First-principles data

- ZrSi₂ in contact with InGaP₂ (110): DFT-r2SCAN interface energy E_int 0.50 J/m2
- LaNi₃ in contact with AlGaN₂ (000-1): DFT-r2SCAN interface energy E_int 0.65 J/m2
- Ti₃Cu₄ in contact with 3C-SiC (110): DFT-r2SCAN interface energy E_int 1.02 J/m2
- YSe in contact with 4H-SiC (0001): DFT-r2SCAN interface energy E_int 1.77 J/m2
- HfC in contact with ZnO (000-1): DFT-r2SCAN interface energy E_int -3.29 J/m2
- Ru2Si on In2AsP(110): DFT-r2SCAN interface energy E_int 0.95 J/m2
- MgRh in contact with AlGaN₂ (0001): DFT-r2SCAN interface energy E_int 1.68 J/m2
- NiSb₂ in contact with InAlP₂ (001): DFT-r2SCAN interface energy E_int 0.76 J/m2
- TiZn₃ in contact with ZnO (000-1): DFT-r2SCAN interface energy E_int -0.69 J/m2
- Au in contact with Ga₂AsP (001): DFT-r2SCAN interface energy E_int 0.47 J/m2
- Er₃Si₅ in contact with Si (100), with interfacial O: DFT-r2SCAN interface energy E_int 0.00 J/m2
- ScIr2 on 6H-SiC(0001): DFT-r2SCAN interface energy E_int 0.77 J/m2